Task: estimate the r²SCAN+rVV10 result for the niobium cobalt silicide NbCoSi (space group #62).
Answer: DOS within ~0.4 eV of E_F 0.452 states/eV per atom